First-principles data

formula, system, functional, remark, result
Ruddlesden-Popper Sr4Ti3O10 supercell (2 f.u.) containing 1 La on the Sr sublattice and 1 Sc on the Ti sublattice, "most stable configuration found, zero-stress relaxation, SG P1, axes a ≤ b as in the ideal Ruddlesden-Popper cell", PBEsol on r²SCAN+rVV10 geometries, not checked against measurements; the Ruddlesden-Popper cell can't hold tilts that may lower it, average titanium Born charge along a 6.72 e; mean Born effective charge Z*_bb of Ti 6.73 e; average c-axis Born charge of titanium 5.77 e; average scandium Born charge along a 4.54 e; mean Born effective charge Z*_bb of Sc 5.01 e; average c-axis Born charge of scandium 4.50 e
Sb-doped rutile TiO2 (4 Sb on Ti sites and 1 Ti vacancy per 12 formula units), "lowest arrangement found, stress-free, space group Pmm2, the ideal rutile cell's axes a ≤ b", PBEsol on r²SCAN+rVV10 geometries, not checked against measurements; the rutile cell can't hold a distortion that may lower it, average titanium Born charge along a 5.36 e; mean Born effective charge Z*_bb of Ti 5.36 e; average c-axis Born charge of titanium 6.70 e; average antimony Born charge along a 5.55 e; mean Born effective charge Z*_bb of Sb 5.55 e; average c-axis Born charge of antimony 5.12 e
rutile TiO2 with 3 B for Ti and 1 interstitial B in 16 formula units, "lowest arrangement found, stress-free, space group P1, the ideal rutile cell's axes a ≤ b", PBEsol on r²SCAN+rVV10 geometries, not checked against measurements; the rutile cell can't hold a distortion that may lower it, average titanium Born charge along a 5.69 e; mean Born effective charge Z*_bb of Ti 5.84 e; average c-axis Born charge of titanium 6.34 e; average boron Born charge along a 2.36 e; mean Born effective charge Z*_bb of B 2.64 e; average c-axis Born charge of boron 3.80 e
rutile TiO2 with 1 In for Ti and 1 F for O in 16 formula units, "lowest arrangement found, stress-free, space group Cm, the ideal rutile cell's axes a ≤ b", PBEsol on r²SCAN+rVV10 geometries, not checked against measurements, average titanium Born charge along a 6.05 e; mean Born effective charge Z*_bb of Ti 6.05 e; average c-axis Born charge of titanium 7.41 e; average indium Born charge along a 3.81 e; mean Born effective charge Z*_bb of In 3.81 e; average c-axis Born charge of indium 4.00 e
"(Bi, Ta) co-doped rutile TiO2 with 1 Bi and 1 Ta on Ti sites in 16 formula units", "energetically most favorable arrangement found, stress-free (P1), referred to the ideal rutile cell with a ≤ b", PBEsol on r²SCAN+rVV10 geometries, not checked against measurements; the rutile cell can't hold a distortion that may lower it, average titanium Born charge along a 6.17 e; mean Born effective charge Z*_bb of Ti 6.18 e; average c-axis Born charge of titanium 7.35 e; average bismuth Born charge along a 4.91 e; mean Born effective charge Z*_bb of Bi 4.90 e; average c-axis Born charge of bismuth 6.21 e
Ruddlesden-Popper phase Sr4Ti3O10 with 2 Ba substituted for Sr in a cell of 2 formula units, "lowest arrangement found, stress-free, space group Cm, the ideal Ruddlesden-Popper cell's axes a ≤ b", PBEsol on r²SCAN+rVV10 geometries, not checked against measurements, average titanium Born charge along a 7.10 e; mean Born effective charge Z*_bb of Ti 7.10 e; average c-axis Born charge of titanium 6.13 e; average oxygen Born charge along a -3.14 e; mean Born effective charge Z*_bb of O -3.14 e; average c-axis Born charge of oxygen -2.93 e